Calculated properties

Compound; Symmetry; Case; Functional; Surface energy per unit area [J/m²]
Al1 Os4 Sc1 Ta1 Ti1(001) slab; P4/mmm; -; PBEsol; 3.28
Cs2HfTe3; Cmcm; (111) surface; r²SCAN+rVV10; 0.27